| crystal | space group | lab value | method | calculated E_gap [eV] |
|---|---|---|---|---|
| NiCl2 | P21/c | NiCl2 (phase not stated): band gap 4.7 eV (charge-transfer gap) | MN15 | 4.7 |